[PBEsol on HSE06 geometries] zinc-blende GaP (F-43m, cubic), (Cd_Ga–Mg_Ga) defect complex, charge -1, spin 1/2, about Cs symmetry, nucleus: P with 3 Ga at 2.33 to 2.35 Å and 1 Mg at 2.48 Å, 3.89 Å from the atom with the most spin (remark: the isotropic part lacks core polarization; in a test radical the isotropic part was over 25% off the all-electron value): isotropic ³¹P hyperfine coupling a = 35.9 MHz, axial ³¹P hyperfine coupling b (A∥ = a + 2b) = 26.2 MHz
[PBEsol on r2SCAN geometries] TiSi (Pnma, orthorhombic), vacancy-assisted Ta migration, substituting for Ti, with an Ti vacancy partner, cell setting b < c < a (remark: not checked against measurements; activation energies built on it missed their lab check): migration barrier (along [010]) = 4.01 eV, upper bound on the migration barrier (in all three dimensions) = 4.51 eV, top of the highest hop in which the guest moves (above the lowest guest-vacancy pair) = 4.01 eV
[rev-vdW-DF2] hydroxylated α-Al2O3(0001) slab bearing 15.3 bridging OH per square nanometer of surface, band of the O-H stretch of OH bonded to two Al (the lower in wavenumber of 2 such; 2 modes per cell) at the reacting site before the step O-H* + HfBr4 → O-HfBr3* + HBr, A_cell = 1.4 nm² (remark: such values missed their lab check in r2SCAN+rVV10): harmonic wavenumber (intensity-weighted mean) = 3672 cm-1
[DD-r2SCAN] monoclinic HfO2 (P2_1/c, monoclinic), (C_O–Si_Hf) defect complex, O site in a shell of 4 Hf, mean radius 2.20 Å, charge states -1 and -2 with net moments of 1 μB and 0 μB respectively (remark: one charge is never the lowest (negative U); such values missed their lab check): vertical emission energy if radiative (electron capture at charge -1) = 1.53 eV, vertical photoionization energy (electron release from charge -2) = 3.75 eV
[DFT-PBEsol] hydroxylated (101) face of α-cristobalite SiO2 with 4.9 OH nm⁻² present as single silanols, band of the torsion of OH bonded to Hf (one mode per cell) at the reacting site before the step Hf-O-H* + TiCl4 → Hf-O-TiCl3* + HCl (earlier: HfCl4 binds at O-H and loses Cl as HCl, then H2O replaces the grafted group's Cl with OH, releasing HCl (three times)), A_cell = 1.6 nm² (remark: not checked against measurements; less sure, as it couples to atoms that were held; rough, from few k-points): infrared intensity (per cell, summed over both in-plane directions) = 11 km/mol
[HSE06 on r2SCAN geometries] a-InGaZnO (In:Ga:Zn = 2:1:2), Zn atom (bonded to 4 O at 1.93 to 2.00 Å), melt-quench model no. 6, without defects (remark: such values missed their lab check; a learned potential made the glass): quadrupole coupling C_Q of ⁶⁷Zn = 11.1 MHz
[HSE06//r2SCAN+rVV10] 4H-SiC(0001), with one H on each top Si atom, after replacing 1.0 H per nm² by Br, 0.98 nm² cell (remark: on the hexagonally stacked one of this polytype's two terraces; r2SCAN+rVV10 missed its lab check on level shifts): shift of the vacuum level from the unmodified surface (against the potential deep in the slab) = 0.16 eV
[transition-state theory with Eckart tunneling on r2SCAN-D4//ωB97X-D3(BJ)] the gas-phase ligand exchange TiCpCl3 + Al(CH3)3 → Ti(CH3)Cl3 + Al(CH3)2Cp (remark: not checked against measurements; a lower saddle may exist): log10 of the rate constant in cm³ molecule⁻¹ s⁻¹ (100 °C, high-pressure limit) = -36.9, log10 of the rate constant in cm³ molecule⁻¹ s⁻¹ (200 °C, high-pressure limit) = -32.6, log10 of the rate constant in cm³ molecule⁻¹ s⁻¹ (300 °C, high-pressure limit) = -29.8, log10 of the rate constant in cm³ molecule⁻¹ s⁻¹ (400 °C, high-pressure limit) = -27.7
[DFT-r2SCAN] TiSi2 (Fddd, orthorhombic), vacancy-assisted Cd migration, Si-site substitutional–vacancy pair, vacancy also on the Si site, a shortest and c longest axis (remark: not checked against measurements; activation energies built on it missed their lab check): migration barrier (within the (001) plane) = 0.99 eV, upper bound on the migration barrier (in all three dimensions) = 1.26 eV, top of the highest hop in which the guest moves (above the lowest guest-vacancy pair) = 0.97 eV
[rev-vdW-DF2] bare rutile TiO2(110), ordered monolayer of the carboxylic acid C8H8O2 (R-COOH → RCOO* + H*, R = benzyl, H* on a surface anion), 3.49 molecules per nm², 2 per cell (remark: this kind of calculation missed its lab check; sensitive to the slab's thickness; such tilts were far too large): mean tilt of the tails from the surface normal = 58.5 degrees
[DFT-HSE06] carbon interstitial near the interface of nitrided SiO2 on polar 4H-SiC surfaces, 0.4 Å into the 4H-SiC from interface 1, the Si face, (0001), of 4H-SiC against nitrided SiO2, bonded to 4 Si at charge +2, bonded to 4 Si at charge -2 (remark: one site in one model; the defect moves or rebonds away from this site): net spin moment (charge state +1) = 1 μB, length of the C atom's shortest bond, to Si (charge state +1) = 1.859 Å, intrinsic atomic orbital (IAO) charge of the C atom (charge state +1) = -1.04 e, largest Hirshfeld spin of one atom, on C (charge state +1) = 0.44 μB
[RPBE on rescaled r2SCAN geometries] TaSi2 (P6_222, hexagonal), freestanding (0001) thin film (t = 1.31 nm), 6-layer slab at 300 K, current in the [10-10] direction (remark: not checked against measurements): ballistic conductance per width (Fermi level shifted by -0.2 eV) = 9.45 G₀/nm, ballistic conductance per width (Fermi level shifted by -0.1 eV) = 9.30 G₀/nm, ballistic conductance per width (Fermi level shifted by +0.1 eV) = 9.65 G₀/nm, ballistic conductance per width (Fermi level shifted by +0.2 eV) = 9.30 G₀/nm
[rev-vdW-DF2//r2SCAN+rVV10] Nb(110) + 4.3 H/nm² (adsorbed on the bare surface), removal of one surface atom as Nb(g), A = 0.92 nm² per surface cell (remark: not checked against measurements; an upper bound): removal energy (at the easiest site found, with any ligands taken from the surface) = 8.65 eV
[DFT-PBEsol] Si substituting for Ni at the coincidence interface of Si-terminated NiSi2(111) with N-terminated TiN(111), interface supercell with 7:12 surface cells, twist 10.9°, TiN strain components -2.8% and -2.8%, 1 antisite atom per 0.88 nm² (remark: not checked against measurements; an idealized interface, with no sites tried inside the TiN): segregation energy from a substitutional site in bulk NiSi2 (negative if bound) (most stable site) = -1.52 eV
[r2SCAN ΔSCF on r2SCAN+rVV10 geometries] hydroxylated m-ZrO2(-111) slab with 4.5 bridge-bonded OH per nm² of surface, C atom (bonded to 3 C) of intact adsorbed benzaldehyde, surface coverage 0.75 nm⁻² (remark: not checked against measurements; a bond of the surface opens): core-level C 1s binding-energy shift (relative to C bonded to 3 C in gaseous benzaldehyde) = -1.27 eV, initial-state part of the C 1s shift (relative to C bonded to 3 C in gaseous benzaldehyde) = 0.03 eV, final-state (screening) part of the C 1s shift (relative to C bonded to 3 C in gaseous benzaldehyde) = -1.30 eV
[optB88-vdW on rev-vdW-DF2 geometries] bare tetragonal SrTiO3(001), SrO-ended, ordered monolayer of the phosphonic acid C8H19O3P (R-PO(OH)2 → RPO3H* + H*, R = octyl, H* on a surface anion) (remark: not checked against measurements; a small difference, which magnifies errors; at one density or more, protons moved, so the layer isn't quite the equation's product; at one density or more, includes a rearrangement of the surface): reaction energy per added molecule (on going from 2.20 to 3.30 per nm², negative if favourable) = -3.0 eV